First-principles data

non-crystalline InGaZnO₄, Ga atom (with a share of the trapped electrons; neighbours O at 1.83, 1.89 and 1.91 Å; nearest metal In at 2.66 Å; 1.68 Å from the defect) at an O vacancy (charge 0; the missing O was bonded to 1 In, 1 Ga and 1 Zn; nearest metals In at 1.6 Å, Ga at 1.7 Å, Zn at 2.2 Å, Zn at 3.0 Å and Ga at 3.6 Å) by LAK on r2SCAN geometries (remark: such values missed their lab check; a learned potential made the glass) → ⁷¹Ga quadrupole coupling C_Q (eQV_zz/h) -12.5 MHz, ηQ 0.74